Q: What does PBE give for a Li-on-Ag substitution (Li_Ag) (next to 1 Ag, 7 Cu and 4 Sn) in AuAg3Cu8Sn4 (space group Cm) (site fraction 1/6)?
A: The lattice constant a is 11.53 Å, the cell length b is 8.907 Å, the c-axis lattice parameter is 5.793 Å, the average distance from the dopant site to its 12 nearest neighbors is 2.806 Å and the relative variation of the volume per atom is -1.039 %.

Q: What does PBE give for half-Heusler TiNiSi?
A: The electron effective mass m* is 0.89 m0.